{"compound": "NiNb2Si2", "space_group": "No. 71", "method": "DFT (PBEsol)", "remark": "without LO-TO splitting", "maximum zone-center phonon frequency (no LO-TO splitting) [1/cm]": 489}
{"compound": "Co3Mn3Zr3Si2Ge", "space_group": "No. 44", "method": "DFT-LDA", "remark": "doubtful: the gap is so narrow that the bands may be crossed or inverted", "computed Eg [eV]": 0.10}
{"compound": "NbCaBa2O6", "space_group": "No. 12", "method": "DFT (PBEsol)", "B0 [GPa]": 112}
{"compound": "Mg6TaNbN6", "space_group": "Amm2", "method": "PET-OMat-S (machine-learned potential)", "volume per atom [Å³ per atom]": 13.3}